Simulation summary

crystal  space group  case  method  remark  result
EtCpH adsorbed on Ni-terminated δ-Ni2Si(100) (axes b < a < c)  -  EtCpH: 1-ethylcyclopentadiene  RPBE//rev-vdW-DF2  the same calculation in rev-vdW-DF2 missed its lab check  surface binding energy of the adsorbate, E_b (negative if bound) -0.75 eV; formation energy referenced to gas-phase CH₄ and H₂ 7.20 eV
clean Mo(110)  -  reaction [CHO2]* + MoCl5 → Cl* + [CHO2]MoCl4* at a full inhibitor layer of HCOOH (bound by HCOOH → CHO2* + ½ H2; 7.2 per nm²), supercell area 1.54 nm², p_gas = 10 Pa  transition-state theory on r²SCAN+rVV10  not checked against measurements; each molecule is taken to wait as the bound ion; from a constrained structure, not a true saddle; the adsorbed precursor is ionized, so this holds only at about one per cell; the constraint may raise the top; with estimated vibrations  Arrhenius activation energy of the reaction from the adsorbed state at 400 °C 0.99 eV; base-10 logarithm of the Arrhenius A factor for reaction from the adsorbed precursor state in s⁻¹ at 400 °C 12.0; log10 of the rate constant from the adsorbed state in s⁻¹ at 400 °C 4.6; log10 of forward reaction events per site per second at 400 °C, disregarding the reverse reaction 3.8
complexation of aqueous [TaO(OH)₃(H₂O)₂] by C₃H₇NO₂ to form [Ta(C₃H₇NO₂)(OH)₅] with loss of H₂O  -  ligand, in any protonation state: β-alaninate  PBE0-D3(BJ)/SMD//B3LYP-D4 with no outer waters  not checked against measurements, and ωB97M-V/SMD's mean absolute error on binding constants is 8.1 log units  log_10 K (25 °C) 4.2
the gas-phase reaction Hf(CH3O)3Cp + C6H5OH → Hf(OC6H5)(CH3O)3 + CpH  -  second reactant: a molecular model of a phenolic hydroxyl; surface modeled: an oxidised carbon mask, or a resist  ωB97X-D3(BJ)  -  new Hf–O bond length in the first product 1.96 angstrom; first-product Mayer bond order for the newly created Hf–O bond 0.89; partial atomic charge (Hirshfeld) on Hf in product 1 0.89 e; H–C internuclear separation for the new bond in the second-listed product 1.11 angstrom; Mayer bond order between the newly bonded H and C atoms in the second product 0.92
clean (1̄11)-oriented monoclinic HfO₂ surface  -  C atom (bonded to 2 H and 2 C; one of 2 alike) of intact adsorbed Ru(EtCp)2, surface concentration Γ = 0.76 nm⁻²  HSE06 ΔSCF on r²SCAN+rVV10 geometries  not checked against measurements  core-level C 1s binding-energy shift (relative to C bonded to 2 H and 2 C in gaseous Ru(EtCp)2) -0.02 eV
the gas-phase reaction RuF5 → RuF4 + F  -  -  a collision-limit estimate on r²SCAN-D4//PBE0-D3(BJ) with Lindemann falloff  not checked against measurements  log10(k_max / s⁻¹) at 300 °C in 100 Pa N₂, with k_max an upper bound on the rate constant -10.0
amorphous In-Ga-Zn-O (In:Ga:Zn = 3:2:1)  -  H atom (neighbours In at 1.81 Å (which has 4 O), Zn at 1.92 Å (4 O); nearest O at 2.49 and 2.74 Å; H at 2.24 Å) at an O vacancy holding two H (charge 0; as two H on metals; the missing O was bonded to 2 In, 1 Ga and 1 Zn; nearest metals Zn at 1.9 Å, Ga at 2.1 Å, In at 2.5 Å, In at 3.1 Å and In at 3.6 Å)  DFT (r2SCAN)  such values missed their lab check, which had only other elements; a learned potential made the glass  ²H quadrupolar coupling constant (C_Q) 0.063 MHz; asymmetry η_Q of the quadrupole coupling tensor 0.05
zinc(II) oxide (ZnO)  P6₃mc  Cd on Zn's site at the inversion domain boundary of the type IDB* on (10-10), in the q = 0 charge state  PBEsol on r²SCAN geometries  not checked against measurements  segregation energy at the site closest to the fault plane (negative = bound) -0.031 eV
am-Ga₂O₃  -  O atom (bonded to 4 Ga; to 3 Ga without the defect; 2.99 Å from the defect) at an O vacancy (charge 0; the missing O was bonded to 3 Ga; nearest metals Ga at 1.4 Å, Ga at 1.5 Å, Ga at 2.3 Å, Ga at 3.2 Å and Ga at 3.6 Å)  DFT (r2SCAN)  such values missed their lab check; a learned potential made the glass  ¹⁷O QCC (C_Q) -3.15 MHz; asymmetry η_Q of the quadrupole coupling tensor 0.15
elementary step CH₂OH* + * → CH₂* + OH* on Ru(0001)  -  -  optB88-vdW//rev-vdW-DF2  the same calculation in rev-vdW-DF2 missed its lab check  activation energy from the adsorbed reactant 0.53 eV
aqueous species Si(CH₂SiH₃)₂F–CH₂SiH₃  -  initial state, bond at the dash not yet attacked  ωB97M-V/SMD//B3LYP-D4  -  Si(central)–C(leaving) Wiberg index 0.81; IAO charge on the central Si atom 1.64 e; charge of the departing C atom in the intrinsic atomic orbital basis -1.11 e; highest occupied molecular orbital (HOMO) energy -10.374 eV; LUMO energy (may be a diffuse state) 1.024 eV
interstitial O in amorphous In-Zn oxide (In:Zn = 5:1)  -  at a site where it rests at charge 0 as a peroxide ion, with O bonded to In at 2.11 Å, In at 2.27 Å, and O bonded to Zn at 2.15 Å, In at 2.23 Å, In at 2.23 Å  DFT (r2SCAN)  a learned potential made the glass; not checked against measurements, and a related check on crystals missed; a single hole may be bound too weakly; one site in one model  effective correlation energy U -0.27 eV
bare NiAl(110) surface  -  reaction MoO2Cl2 → MoO2Cl* + Cl*, 0.92 nm² supercell  r²SCAN+rVV10  -  q_B(reacting Ni, TS) from Bader charge analysis -2.00 e; q_B(reacting Al, TS) from Bader charge analysis 1.93 e; q_B(reacting Mo, TS) from Bader charge analysis 1.88 e; q_B(reacting Cl, TS) from Bader charge analysis -0.78 e
free-standing wz-GaN(112̄0) (bulk space group P6_3mc, thickness of 10 cation layers)  -  HF uptake: 3 per 29 Å² per face  r²SCAN+rVV10  not checked against measurements; some molecules are loosely bound and turn easily; sensitive to the arrangement of H; the k-mesh can miss a band edge  bulk-based electron affinity of the surface with the higher vacuum level 5.48 eV; electron affinity (EA) based on the bulk conduction band edge, on the side where the vacuum level is lower 4.22 eV
gas-phase dissociation NiF(acac)⁻ → Ni(acac)⁻ + F  -  acac: acetylacetonato  ωB97M-V//ωB97X-D3(BJ)  not checked against measurements  E_diss at 0 K 5.80 eV
a-In-Zn-O (cation ratio In:Zn = 1:3)  -  In atom (neighbours O at 2.05, 2.09, 2.13, 2.31 and 2.45 Å; nearest metal Zn at 2.96 Å; 5.03 Å from the defect) at an O vacancy (charge +1; the missing O was bonded to 2 In and 2 Zn; nearest metals In at 1.8 Å, Zn at 2.3 Å, In at 2.6 Å, Zn at 3.2 Å and Zn at 3.3 Å)  LAK on r²SCAN geometries  not checked against measurements; a learned potential made the glass; it may ionize in a larger cell; the isotropic part lacks core polarization; this form is never the stable one in HSE06  A_iso(¹¹⁵In) 57.9 MHz; A_min(¹¹⁵In) (hyperfine principal value of smallest magnitude) 56.2 MHz; intermediate-magnitude principal value of the ¹¹⁵In hyperfine tensor 56.6 MHz; A_max(¹¹⁵In) (hyperfine principal value of largest magnitude) 61.0 MHz